Computed values

Crystal, Space group, System, Functional, Remark, Wave number within the harmonic approximation [cm⁻¹]
wurtzite ZnO, P63mc, "Na on Zn's site next to Si on Zn's site, charge +1, C1 symmetry, local vibrational mode: the 2nd highest of 4", HSE06 at r²SCAN's lattice, "its lab check passed, but had no case like this", 843